Within optB88-vdW//rev-vdW-DF2, cleavage of the Al–CH3CH(CH2)CH3 bond in adsorbed Al(CH3CH(CH2)CH3)(CH2CHCH2), yielding Al(CH2CHCH2)* + CH3CH(CH2)CH3*, on Al/Co-terminated CoAl(110) (remark: this method puts whole depositions too far uphill) is found to have a reaction energy with each species adsorbed separately of 0.34 eV. An In atom (with a share of the trapped electrons; neighbours O at 2.10, 2.23 and 2.26 Å; nearest metal Zn at 2.55 Å; 2.17 Å from the defect) at an O vacancy holding one H (charge -1; as H on metal; the missing O was bonded to 2 In, 1 Ga and 1 Zn; nearest metals Ga at 2.0 Å, In at 2.2 Å, In at 2.2 Å, Zn at 2.3 Å and In at 3.4 Å) in In-Ga-Zn oxide (amorphous, 5:1:3 metal atomic ratio) was studied in DFT (r2SCAN) (remark: not checked against measurements; a learned potential made the glass; it may ionize in a larger cell; metals trap two of the electrons, and in HSE06 such forms are almost never as stable as charge +1; without the cell's charged background, about 0.2 eV higher per unit of positive charge; with the core hole its sign may differ), where its initial-state contribution to the In 1s binding energy shift from the average over In atoms in the defect-free film equals 0.07 eV and its ΔE_B(In 1s, initial state) with respect to the same site in the defect-free cell equals 0.17 eV. an isolated slab with 6 metal-atom layers built from bulk P42/nmc HfO2 in the (110) orientation (indexing cell 3.6 Å × 3.6 Å × 5.2 Å, H2O uptake of 3 per 26 Å² per side) was studied in r2SCAN+rVV10 (remark: not checked against measurements; some molecules are loosely bound and turn easily; sensitive to the arrangement of H; the k-mesh can miss a band edge), where its χ (bulk CBM, two-surface average) equals 0.90 eV. A vacancy on As's site in zinc-blende InAs (F-43m) (charge +1, no free-carrier scattering, 1e20 defects/cm³) was studied in HSE06 (partly with r2SCAN force constants) + T-matrix and Boltzmann transport (remark: the same calculation in r2SCAN missed its lab check on dopants that give free carriers; the defect's scattering is probably a little low; a lower structure may have been missed; this charge state may not be the stable one), where its mean defect scattering rate of 0.5 THz phonons equals 0.56 ns⁻¹, its mean defect scattering rate of 1 THz phonons equals 38 ns⁻¹, its mean defect scattering rate of 1.5 THz phonons equals 65 ns⁻¹ and its mean defect scattering rate of 2 THz phonons equals 77 ns⁻¹. A Hf atom (bonded to 4 F, and to N of the surface) of intact adsorbed HfF4 on clean TiN(100) slab (adsorbed at an areal density of 0.86/nm²) was studied in RPBE ΔSCF on r2SCAN+rVV10 geometries (remark: its lab check passed, but had no case like this; its calibration, in a metal, may not carry over; less sure for a transition metal in a compound), where its binding energy E_b of the hafnium 4f7/2 level with respect to the Fermi energy after calibration to one experimental line equals 16.36 eV. Within B2GP-PLYP-D3(BJ)//ωB97X-D3(BJ), the unimolecular decomposition of TiH3(g) to TiH2(g) and H(g) (remark: not checked against measurements) is found to have a bond strength (BDE, 0 K) of 2.46 eV. Within r2SCAN+rVV10//rev-vdW-DF2, the reaction Mo((CH3)3CN)* → Mo* + (CH3)3CN* on Mo(110) precovered with 10.7 O per nm² (slab cell with a surface area of 1.12 nm²) (remark: this method puts whole depositions too far uphill; the layer rearranges into a higher form than its reference, and a lower one may exist; the layer has a lower arrangement that the search missed) is found to have a reaction energy with each species adsorbed separately of -0.45 eV. An O atom (neighbours Zn at 2.00 Å (which has 4 O), In at 2.03 Å (6 O), In at 2.09 Å (5 O); 3.78 Å from the defect) at an O vacancy (charge 0; the missing O was bonded to 3 In; nearest metals In at 1.9 Å, In at 2.1 Å, In at 2.4 Å, Ga at 3.3 Å and Ga at 3.6 Å) in a-InGaZnO4 at a low density of 4.75 g/cm³ was studied in DFT (r2SCAN) (remark: not checked against measurements; a learned potential made the glass; with the core hole its sign may differ), where its initial-state contribution to the O 1s binding energy shift from the average over O atoms in the defect-free film equals -0.81 eV and its ΔE_B(O 1s, initial state) with respect to the same site in the defect-free cell equals -1.02 eV. The reaction Hf(NEtMe)4 → C12H31HfN4* + H* (by C-H scission; Hf(NEtMe)4 = tetrakis(ethylmethylamido)hafnium) at a full inhibitor layer of acetylacetone (enol) (bound by Hacac → C5H7O2* + ½ H2; 2.7 per nm²) on bare W(110) (1.48 nm² cell, gas at 10 Pa) was studied in transition-state theory on r2SCAN+rVV10 (remark: not checked against measurements; with estimated vibrations), where its activation energy of the reaction from the adsorbed state, from the local Arrhenius slope at 250 °C equals 1.86 eV, its log10 of the attempt frequency for reaction from the adsorbed state in s⁻¹ at 250 °C equals 9.4, its log10 of the rate constant from the adsorbed state in s⁻¹ at 250 °C equals -8.5 and its log10 of the probability of reaction per gas-surface collision at 250 °C equals -21.4. The initial uptake of W(CO)6 with no inhibitor on adsorbate-free TiN(100) paired with non-crystalline Al2O3 bearing 7.2 OH per square nanometre (P_prec = 10 Pa) was studied in transition-state theory on optB88-vdW//r2SCAN+rVV10 (no better than guessing on published processes) (remark: r2SCAN+rVV10 missed its lab check on sticking probabilities; first steps on ideal surfaces, not a film's selectivity; one patch of a glass that a learned potential made; the limits are for a further step that takes 1 s or no time; the slab has a lower form; this approach missed its lab check on selectivity), where its lower limit of lg(r_TiN(100)/r_Al2O3) at 150 °C equals 7.7, its lower limit of lg(r_TiN(100)/r_Al2O3) at 250 °C equals 3.5, its lower limit of lg(r_TiN(100)/r_Al2O3) at 350 °C equals 0.6, its upper limit of log10 of the uptake rate on TiN(100) over that on Al2O3 at 150 °C equals 10.2, its upper limit of log10 of the uptake rate on TiN(100) over that on Al2O3 at 250 °C equals 9.1 and its upper limit of log10 of the uptake rate on TiN(100) over that on Al2O3 at 350 °C equals 8.3. Within ωB97M-V//ωB97X-D3(BJ), the gas-phase dissociative ionization e⁻ + YO → Y⁺ + O + 2 e⁻ (remark: not checked against measurements; a ground state's spin is unsure; spin-contaminated) is found to have a thermodynamic energy threshold E_thr at 0 K of 13.09 eV. an isolated Ru⁰–I⁰ atom pair (spin treatment: unrestricted, state: lowest found) was studied in scalar-relativistic r2SCAN, where its ⟨S^2⟩ at 1.4 Å separation equals 0.76, its ⟨S^2⟩ at 1.5 Å separation equals 0.76, its ⟨S^2⟩ at 1.6 Å separation equals 3.77, its ⟨S^2⟩ at 1.8 Å separation equals 3.77, its ⟨S^2⟩ at 2 Å separation equals 3.77 and its ⟨S^2⟩ at 2.2 Å separation equals 3.77. Within r2SCAN-D4//ωB97X-D3(BJ), the gas-phase ion-pair formation e⁻ + Mo(vinyl)F5 → Mo(vinyl)F4⁺ + F⁻ + e⁻ (remark: not checked against measurements) is found to have a thermodynamic energy threshold E_thr at 0 K of 9.02 eV. Within B2GP-PLYP-D3(BJ)//ωB97X-D3(BJ), gaseous OsH2 (name: osmium dihydride) (remark: not checked against measurements) is found to have an ionization energy without geometry relaxation of 8.38 eV, an adiabatic ionisation energy of 8.33 eV, an adiabatic electron affinity E_ea of 1.34 eV and a negative-ion vertical detachment energy of 2.11 eV. Within r2SCAN+rVV10, the band of the symmetric Hf-C stretch of CH bonded to two C and Hf (mixed with the skeletal bend at N bonded to two C and Hf; skeletal bend at HfH bonded to five C, N and O; 2 modes per cell) at the reacting site after the step O-Hf(C5H5)(NMe2)2* → O-HfH(C5H5)(NMe2)* + MeN=CH2 (earlier: HfCp(NMe2)3 binds at O-H and loses NMe2 as HNMe2) on OH-terminated α-cristobalite SiO2(101) with 4.9 single Si-OH groups per nm² (1.6 nm² per periodic cell) (remark: the product may have lower forms) is found to have a bond length averaged over the stretching bonds of 2.466 Å and a Cartesian interatomic force constant along the bond of 3.8 eV/Å². An O atom (neighbours Ga at 1.83 Å (which has 4 O), Zn at 1.85 Å (3 O), Zn at 1.94 Å (3 O); 2.5 Å from the defect) at an O vacancy holding one H (charge +1; as H on metal; the missing O was bonded to 2 Ga and 1 Zn; nearest metals Ga at 1.8 Å, Zn at 2.3 Å, Ga at 2.3 Å, Zn at 3.1 Å and Ga at 3.1 Å) in In-Ga-Zn oxide (amorphous, 1:3:6 metal atomic ratio) was studied in LAK on r2SCAN geometries (remark: such values missed their lab check; a learned potential made the glass), where its ¹⁷O QCC (C_Q) equals 5.05 MHz and its quadrupolar asymmetry equals 0.27.